DFT results

formula & case & method & remark & lowest-energy charge state with the Fermi level at the Al0.25Ga0.75N valence band edge [e] & stable charge state at the CBM of Al0.25Ga0.75N [e] \\
\hline
Se-substituted N dangling bond (two Al and one Ga back-bond) near the interface of Si3N4 grown on the polar faces of Al0.25Ga0.75N & 1.0 Å deep in Al0.25Ga0.75N, interface 2, N-face (000-1) Al0.25Ga0.75N/Si3N4 & HSE06 & one site in one model; shallow levels aren't counted; the carrier is trapped on other atoms nearby; its depth differs with its charge & 2 & 0.00 \\
near-interface interstitial H atom in the Al2O3-on-Al0.25Ga0.75N(0001) stack & 2.4 Å into the Al0.25Ga0.75N from interface 2, the N face, (000-1), of Al0.25Ga0.75N against Al2O3, bonded to 1 N at charge +1, bonded to 2 Al + 1 Ga at charge -1 & HISS & one site in one model; shallow levels aren't counted & 1 & -1 \\
Al_Si defect near the interface of SiO2 with the polar faces of Al0.25Ga0.75N & Al0.25Ga0.75N(000-1)/a-SiO2, N face, interface 2, 1.9 Å into a-SiO2, site coordinated by 1 N + 3 O & TASK & one site in one model; shallow levels aren't counted; includes a wider rearrangement of the stack & 1 & -1 \\